Calculated properties

compound, symmetry, system, theory, remark, result
Li2SnN2, No. 164, "v_{Sn}^×, 45-atom cell", PBEsol, -, average outward displacement of the defect's nearest neighbors 0.154 Å; maximum host-atom displacement Δr_max 0.261 Å
CoNiB2(010) slab, No. 38, 8.6 Å film, PBE, doubtful: it includes the strain energy of another functional's geometry, surface energy 2.8 J/m2
Mg3ZnCd2S3Se3, No. 157, -, r2SCAN+D3(BJ)-ATM, -, shear modulus (VRH average) 19.13 GPa; Young's modulus E in the Hill approximation 51.76 GPa; highest phonon frequency at q = 0 for the cell used in the calculation 331.7 cm-1; ΔH_mix relative to MgZnSSe (P3m1) and MgCdSSe (P3m1) -4.500 meV per atom; Voigt-Reuss-Hill Poisson ratio ν_VRH 0.353; polycrystalline longitudinal sound velocity 4.618 km/s
TaC, No. 186, "C_{i}^×, 36-atom cell, Ta-rich", revPBE, doubtful: it includes the strain energy of another functional's geometry, E_f 1.9 eV